formula	system	method	remark	result
glassy HfO$_{2}$	reaction Hf-O + HBr → Hf-Br + H-O of one molecule with one Hf-O bond, at one 2.08 Å bond picked for a low product, with the attacked Hf bonded to 6 O, and the leaving O to 3 Hf at angles of 111° and 139° to the bond	PBE0-D3(BJ) on r2SCAN+rVV10 geometries	the same calculation in r2SCAN+rVV10 missed its lab check on reaction energies; a learned potential made the glass; other bonds change too; the search is unsure in glasses with a metal; the molecule falls apart with no barrier	product-state energy with the free molecule plus empty glass as the zero of energy (negative = more stable) -0.51 eV
the reaction C2H2* → 2 CH* on Co(0001)	-	r2SCAN+rVV10//rev-vdW-DF2	not checked against measurements	surface reaction energy ΔE, each adsorbate in its own cell 1.15 eV
the reaction BF* → B* + F* on Mo(111)	-	rev-vdW-DF2	not checked against measurements	surface reaction energy ΔE, each adsorbate in its own cell -0.12 eV
Rh(111) + 4.0 F nm⁻² (terrace)	etch step *RhF2 + *F → RhF3(g) (the Rh is an adatom, and takes F from the terrace), 0.99 nm² cell	rev-vdW-DF2//r2SCAN+rVV10	not checked against measurements; its electronic state is in doubt; r2SCAN+rVV10's magnetism here may be an artefact	reaction energy to the adsorbed products, before desorption 0.41 eV; reaction energy, final state the adsorbed product in its most stable form found 0.02 eV